First-principles data

We ran r2SCAN+D3(BJ) on 1T-PtS₂ and found that its electron effective mass is 0.30 m0.
When In₄SrBaP₄ [P2/m, No. 10] is calculated with r2SCAN meta-GGA, the transverse elastic wave velocity in the polycrystal is 2.696 km s⁻¹ and the elastic Debye temperature θ_D is 295.3 K.
We ran r2SCAN+SOC on Zn_Ir in Ir₃Nb [Pm-3m, No. 221] (1 in 24) (remark: doubtful: it includes the strain energy of another functional's geometry) and found that its substitution energy E_sub is 1.02 eV.
We ran r2SCAN meta-GGA on GaFeCr₂N [P4/mmm, No. 123] and found that its a-axis length is 3.960 Å.
When neutral Nᵢ in ZnIr₃W₂ [P4/mmm, No. 123] (24-atom cell, from the pure elements) is calculated with r2SCAN+SOC (remark: doubtful: it includes the strain energy of another functional's geometry), the energy of formation is 0.94 eV.
We ran HSE06 hybrid DFT on neutral V_Pd (site 4 of 7) in Pd₁₃Fe₃ [Amm2, No. 38] (32-atom cell, Pd-rich) (remark: doubtful: it includes the strain energy of another functional's geometry) and found that its energy of formation is 1.45 eV.
When the (10-10) surface of TiCu2 [P6/mmm] (7.3 Å film) is calculated with DFT (PBEsol), the surface energy per unit area is 2.39 J m-2.
When Hf_Zn in ZnO [F-43m, No. 216] (1 in 16) is calculated with r2SCAN+D3(BJ) (remark: doubtful), the net μ_spin per cell is 0.000 Bohr magnetons.